PET-MAD, harmonic, on a structure that the potential relaxed and DFT didn't run on Al2 Mo1 Se4 (space group R-3, No. 148) finished: lowest optical phonon at Γ (negative if imaginary) by a learned potential = 22 cm⁻¹, highest phonon at Γ without the LO shift by a learned potential = 402 cm⁻¹, most imaginary phonon (negative, or 0 if there is none) by a learned potential = 0 cm⁻¹, top of the phonon spectrum by a learned potential = 402 cm⁻¹, mean phonon frequency by a learned potential = 194 cm⁻¹, ratio of the lowest phonon gap's upper edge to its lower (1 if there is no gap) by a learned potential = 1.08
PET-MAD, harmonic, on a structure that the potential relaxed and DFT didn't run on ScZr3N5 (space group Cmcm) finished: lowest optical phonon at Γ (negative if imaginary) by a learned potential = 57 cm⁻¹, highest phonon at Γ without the LO shift by a learned potential = 666 cm⁻¹, lowest phonon among the waves that double the cell (negative if imaginary) by a learned potential = 37 cm⁻¹, most imaginary phonon (negative, or 0 if there is none) by a learned potential = 0 cm⁻¹, top of the phonon spectrum by a learned potential = 696 cm⁻¹, mean phonon frequency by a learned potential = 365 cm⁻¹